Simulation summary

Within GGA-PBE, ReMn₂Cu₃Al₆ intermetallic in C2/m (+1.5% uniaxial strain along [001]) is found to have a total magnetic moment per atom of 0.44 μB/atom.